compound  space group  case  theory  remark  calculated band-gap energy [eV]  measured
monoclinic InGaPSb  Pm  -  PW91  -  0.00  -
tetragonal RbAuO  I4/mmm  (110) facet, film 20.9 angstroms in thickness  GGA-PBEsol  -  1.44  -
monoclinic ScAlB2N4  Pm  -  GGA-PBEsol  -  1.94  -
rhombohedral CdZnSeTe  R3m  (11-20) facet, film 6.6 angstroms in thickness  revPBE+D3  -  1.79  -
monoclinic GeSiO4  P2_1  (001) facet, film 21.4 angstroms in thickness  HSE06@PBE  -  4.46  -
orthorhombic SnSi3  Fmm2  -  GGA-PBEsol  doubtful: the gap is so narrow that the bands may be crossed or inverted  0.02  -
rhombohedral BaSrPI  R3m  (11-20) facet, film 6.9 angstroms in thickness  GGA-PBEsol  -  0.74  -
chalcopyrite CuInSe2  I-42d  (110) surface, 4.1 Å film  HSEsol  -  2.12  bulk CuInSe2 (chalcopyrite, I-42d): band gap 1.01 eV (300 K)
trigonal Ga2AlAs3  P3m1  (11-20) facet, film 8.1 angstroms in thickness  HSE06@PBE  -  1.73  -
tetragonal TiWO4  I-4m2  (100) facet, film 7.8 angstroms in thickness  GGA-PBEsol  -  0.00  -
Heusler MnRh2Sn  Fm-3m  (110) facet, film 4.4 angstroms in thickness  GGA-PBEsol  -  0.00  -
YLuN2  P4/mmm  (110) surface, 9.5 Å film  GGA-PBE  -  0.19  -